Simulation summary

Compound, Symmetry, Functional, Formation enthalpy [eV/atom]
CaCu₂SnS₄, "I4̄2m, #121", r2SCAN, -0.85
Cd3Bi2Br2, P-1, r²SCAN+rVV10, -0.34
Mg₆In₅Ga, "C2/m, #12", r2SCAN, -0.10
Sr₂InSnO₆, "P2₁/c, #14", r2SCAN, -2.24
Y2CS, R3m, r2SCAN, -1.45
Na₂Sr₃US₆, "C2/m, #12", r²SCAN+rVV10, -2.06
C₁₄H₁₈Cl₃NO₂S, "P2₁, #4", r²SCAN+rVV10, -0.19
Mg₃MnNi₂, "Fd3̄m, #227", r2SCAN, -0.17
Zr₃NbZn₂, "P4/mmm, #123", r2SCAN, -0.17
AuZnBi, "Cmcm, #63", r²SCAN+rVV10, -0.04
Tl3AgU2Te6, C2/m, r²SCAN+rVV10, -0.63
RhCu3Ga3, P63/m, r2SCAN, -0.25
LaYRh4In2, P-6m2, r2SCAN, -0.67
Ti₂Mn₄Ge₃C₃, "C2/c, #15", r2SCAN, -0.33
Sr₂FeHfO₆, "P4/mmm, #123", r²SCAN+U, -2.94
BaNbRhAs₂, "I4̄m2, #119", r2SCAN, -0.93
BaUMoO₆, "C2/c, #15", r²SCAN+U, -2.88
HfNbGa₂, "Amm2, #38", r2SCAN, -0.51
CrFe₇, "I4/mmm, #139", r2SCAN, 0.03
Ac₅Zr₂O₁₂, "C2/m, #12", r2SCAN, -3.57
Y₂AuGe, "P2₁/m, #11", r2SCAN, -0.96
Pd₁₄PtBi, "Amm2, #38", r2SCAN, -0.04
Sc₂MgCo₅B₂, "P4/mbm, #127", r2SCAN, -0.32
NaCe3S6, Cmc21, r2SCAN, -2.04
Na₃Mg₂P₅O₁₆, "P2/c, #13", r2SCAN, -2.57
Cs₂K₃NaI₆, "C2/m, #12", r²SCAN+rVV10, -1.65
Na₃MgCo₂O₆, "C2, #5", r²SCAN+U, -1.74
GdPo, P-6m2, r²SCAN+rVV10, -1.28
ScAuGa, "P6̄2m, #189", r2SCAN, -0.80
TlCoNbSe₃, "P2₁/m, #11", r2SCAN, -0.68
Ca2Pd4Zn3, Cmce, r2SCAN, -0.66
Ra₃USe₇, "Imm2, #44", r²SCAN+rVV10, -1.70